Rb2KInCl4 (space group P2/m)
functional: r2SCAN+rVV10
electron effective mass me* along the b direction: 0.50 m₀
electron effective mass at 18° from the normal to the ab plane: 0.68 m₀
electron effective mass along a direction 18° from [100]: 1.4 m₀

Ag2ScInS4 (space group I-4)
functional: DFT (r2SCAN)
electron effective mass in the ab plane: 0.40 m₀
electron effective mass along c: 0.48 m₀

Sr5Ag2F12 (space group C2/m)
functional: DFT (r2SCAN)
electron effective mass me* along the b direction: 0.67 m₀
electron effective mass along a direction 18° from [100]: 0.71 m₀
electron effective mass at 18° from the normal to the ab plane: 0.77 m₀

Rb2Si3B2O10 (space group Fdd2)
functional: DFT (r2SCAN)
electron effective mass along c: 0.48 m₀
electron effective mass me* along the b direction: 0.50 m₀
electron effective mass me* along the a direction: 0.52 m₀